When ruthenium (0001) surface, bare before adsorption, with 1.3 × 10¹⁴ F atoms/cm² adsorbed (0.76 nm² cell) is calculated with r²SCAN+rVV10 (remark: from a provisional projection), the back-bond strength as mean ICOHP before modification, Ru–Ru bonds that stay intact at surface Ru bonding to 1 added F is -1.57 eV and the final-state average ICOHP of the unbroken back bonds to Ru of surface Ru atoms having 1 added F neighbours is -1.49 eV.
When F-covered RuAl(110) at a coverage of 16.0 F atoms/nm², starting from the clean surface (1.00 nm² cell) is calculated with r²SCAN+rVV10 (remark: a rebuilt layer, which a real surface needn't reach; from a provisional projection; r2SCAN+rVV10's magnetism here may be an artefact), the initial-state average ICOHP of the back bonds to Ru left unbroken, for surface Al that gains 1 added F neighbors is -1.80 eV and the avg. ICOHP (Al–Ru back bonds, intact), after modification, surface Al bound to 1 added F is -1.97 eV.